First-principles data

formula; case; theory; remark; net s spin on the atom (in its PAW sphere) [electrons]; net p spin on the atom (in its PAW sphere) [electrons]; net d spin on the atom (in its PAW sphere) [electrons]
amorphous InGaZnO4 (cooled at 270 K/ps); "Zn atom (neighbours O at 1.94, 2.07 and 2.08 Å; nearest metal In at 2.82 Å; 1.66 Å from the defect) with the most spin in its sphere at an O vacancy holding one H (charge 0; as H on metal; the missing O was bonded to 1 In, 1 Ga and 1 Zn; nearest metals Zn at 1.7 Å, In at 2.1 Å, Ga at 2.5 Å, Zn at 3.2 Å and Zn at 3.5 Å)"; HSE06 on r2SCAN geometries; "a learned potential made the glass; this form is never the stable one in HSE06"; 0.092; 0.061; 0.002